DFT results

| compound | space group | method | ρλ figure of merit along the worst transport axis [×10⁻¹⁶ Ω m²] |
|---|---|---|---|
| ScPd14Au | P4/mmm | DFT (r2SCAN) | 10.6 |